At the r2SCAN+U+rVV10 level, C2H7MnO8P [P21/c] shows a Pugh's ratio B/G of 1.98, a longitudinal speed of sound of 5.41 km/s, a transverse acoustic velocity of 2.97 km/s, a v_m of 3.32 km/s, a T_D of 481 K and a minimum lattice contribution to the thermal conductivity of 1.5 W/m-K. According to GW (G0W0 from r2SCAN), Cd5(BO3)3F [Cm] has a calculated min. direct gap of 4.10 eV, a QP renormalization factor Z_VBM of 0.78, a quasi-particle pole strength at the conduction band bottom of 0.85, a calculated energy gap including spin-orbit interaction of 4.00 eV and a calculated minimum direct band gap with spin-orbit coupling of 4.09 eV. At the DFT-r2SCAN level, RbBa3SbO6 [R-3c] shows an n-type DOS effective mass of 0.43 m₀, a conduction-band effective DOS at 300 K of 7.1e+18 cm^-3, an energy separation to the next conduction band of 0.62 eV, a hole mass of 6.7 m₀, a density-of-states mass m_d* for holes of 15 m₀ and a valence band effective density of states N_v at 300 K of 1.4e+21 cm^-3. According to r2SCAN+rVV10 shifted to the HSE06 gap, RbK5O2Cl2 [Amm2] has a static refractive index n(0) of 1.61, a high-frequency relative permittivity of 2.59, an index of refraction at 589 nm of 1.67, an optical anisotropy Δn in the long-wavelength limit of 0.018, a birefringence at 589 nm of 0.030 and a lowest photon energy with direct absorption coefficient α_dir ≥ 1 μm⁻¹ of 2.42 eV. According to r2SCAN+rVV10, Rb2NiCrSe4 [Fddd] has a Ni quadrupolar coupling magnitude of 38.6 MHz, a highest NQR transition frequency for Ni of 19.3 MHz, a Cr-site V_zz of -4.49 ×10²¹ V/m², a Cr quadrupolar asymmetry parameter η_Q of 0.42, a Cr quadrupolar coupling magnitude of 16.3 MHz and a highest NQR transition frequency for Cr of 8.38 MHz. At the DFT-r2SCAN level, Ba5Ru2O10 [P63/mmc] shows an in-plane (ab) electron effective mass of 2.9 m₀ and a m_e*[001] of 9.2 m₀. At the DFT-r2SCAN level, NaLaOsO6 [P312] shows a VB1–VB2 splitting of 0.03 eV. At the DFT-r2SCAN level, La4PtAl [P21/m] shows a Fermi-level DOS projected onto La 5d orbitals (per eV per La atom) of 1.03, a Fermi-level DOS projected onto La 4f orbitals (per eV per La atom) of 0.11, a Fermi-level DOS projected onto Pt 5d orbitals (per eV per Pt atom) of 0.18 and a Fermi-level DOS projected onto Al 3p orbitals (per eV per Al atom) of 0.40. At the r2SCAN+rVV10 shifted to the HSE06 gap level, Rb2ZnSe2 [Ibam] shows a lowest photon energy with direct absorption coefficient α_dir ≥ 1 μm⁻¹ of 3.24 eV, a calculated absorption onset relative to the band gap of 0.07 eV, a lowest photon energy with direct absorption coefficient α_dir ≥ 10 μm⁻¹ of 4.10 eV, an optical absorption coefficient for vertical transitions at a wavelength of 589 nm of 0.00 per μm and an ideal solar conversion efficiency of a 0.5 micron thick PV cell without phonon-assisted absorption of 2.5 %. At the DFT-r2SCAN level, NiRh3Ir3 [P63/m] shows an electron occupation of the 3d subshell per nickel atom of 8.7, a centre of gravity of the occupied Ni 3d states with respect to the Fermi energy of -2.15 eV, an electron occupation of the 4d subshell per rhodium atom of 8.2, a centre of gravity of the occupied Rh 4d states with respect to the Fermi energy of -3.34 eV, an electron occupation of the 5d subshell per iridium atom of 7.8 and a centre of gravity of the occupied Ir 5d states with respect to the Fermi energy of -3.88 eV. At the DFT-r2SCAN level, ZnTi2Se4 [Fd-3m] shows an electron occupation of the 3d subshell per zinc atom of 10, a centre of gravity of the occupied Zn 3d states with respect to the Fermi energy of -7.63 eV, an electron occupation of the 3d subshell per titanium atom of 2.7, a centre of gravity of the occupied Ti 3d states with respect to the Fermi energy of -2.38 eV, an electron occupation of the 4p subshell per selenium atom of 4.8 and a centre of gravity of the occupied Se 4p states with respect to the Fermi energy of -3.50 eV. At the DFT-r2SCAN level, Sr2AgZn4Si3 [P-4m2] shows a λ at the reflectance dip of 740 nm and a reflectance at the local minimum of the reflection spectrum of 40 %. At the DFT-r2SCAN level, YSc2ZrN4 [R3m] shows an electron occupation of the 2p subshell per nitrogen atom of 4.2 and a centre of gravity of the occupied N 2p states with respect to the Fermi energy of -4.00 eV. According to r2SCAN+rVV10, C8H20N6S2 [Cc] has an electron occupation of the 2p subshell per carbon atom of 2.7, a centre of gravity of the occupied C 2p states with respect to the top of the valence band of -5.82 eV, an electron occupation of the 1s subshell per hydrogen atom of 0.6, a centre of gravity of the occupied H 1s states with respect to the top of the valence band of -6.70 eV, an electron occupation of the 2p subshell per nitrogen atom of 3.9 and a centre of gravity of the occupied N 2p states with respect to the top of the valence band of -5.73 eV. At the r2SCAN+rVV10 level, CsAgIn2Br8 [P-3] shows a Cs-site V_zz of 0.33 ×10²¹ V/m², a Cs quadrupolar asymmetry parameter η_Q of 0.00, a Cs quadrupolar coupling magnitude of 0.028 MHz, a highest NQR transition frequency for Cs of 0.006 MHz, an Ag-site V_zz of -0.83 ×10²¹ V/m² and an Ag quadrupolar asymmetry parameter η_Q of 0.00. According to DFT-r2SCAN, V5Sb [Cmmm] has an E_f of -0.10 eV per atom.